Computed values

| Crystal | Space group | Case | Method | Remark | Result |
|---|---|---|---|---|---|
| (010)-oriented GaInB2As4 surface | P1, No. 1 | 9.2 Å film | BEEF-vdW | doubtful: it includes the strain energy of another functional's geometry | surface energy per unit area 0.45 J m⁻² |
| Ag2TeI6 | P-31m, No. 162 | two-dimensional crystal, 1 layer | HSE06+D3 | - | calculated bandgap energy 2.50 eV |
| V4Rh5 | I4/mmm | (110) surface, 11.3 Å film | r²SCAN | - | mean nearest-neighbour distance 2.576 angstrom; height difference between the highest and lowest nuclei in the film 9.570 angstrom; shortest interatomic contact 2.522 angstrom |
| La2WMoC3 | Cm | - | r²SCAN | - | electronic DOS in a window of about ±0.2 eV centered on the Fermi energy 0.375 states/eV per atom |
| AuPd4La2Sb3 | C222, No. 21 | Bi substituting for Sb (Bi_Sb) (4-fold site), 1 in 9 | PBEsol | - | electronic DOS in a window of about ±0.4 eV centered on the Fermi energy 0.478 states/eV per atom |
| (010)-oriented Ga2Ni4La3 surface | C2/m, No. 12 | 4.2 Å film | vdW-DF2 | - | electronic DOS in a window of about ±0.2 eV centered on the Fermi energy 0.841 states/eV per atom |
| C15 Co2Nb | Fd-3m, No. 227 | Cd substituting for Nb (Cd_Nb), 1 in 8 | PBEsol | - | electronic DOS in a window of about ±0.4 eV centered on the Fermi energy 1.457 states/eV per atom; near-E_F spin polarization -8.72 %; total spin magnetic moment of the cell 4.267 Bohr magnetons; largest local magnetic moment (spin contribution) 0.304 Bohr magnetons |
| (010)-oriented Mg2C3 surface | C2/m, No. 12 | 11.6 Å film | LDA | - | conduction band minimum below the vacuum level 2.84 eV |
| Co2CuSrF8 | Cmmm, No. 65 | - | r²SCAN+rVV10 | doubtful | conduction-band effective mass 3.86 m₀ |
| O1-NiO2 | - | Co substituting for Ni (Co_Ni), 1 in 9 | PBEsol | - | total spin magnetic moment of the cell 1 Bohr magnetons; largest local magnetic moment (spin contribution) 0.697 Bohr magnetons |
| (11-20)-oriented Zn2HgSe2Te surface | P3m1, No. 156 | 6.3 Å film | r²SCAN | - | calculated bandgap energy 1.65 eV |
| ZnPdMgSr | R3m, No. 160 | K substituting for Sr (K_Sr), 1 in 13 | HSE06 | - | electronic DOS in a window of about ±0.4 eV centered on the Fermi energy 0.422 states/eV per atom |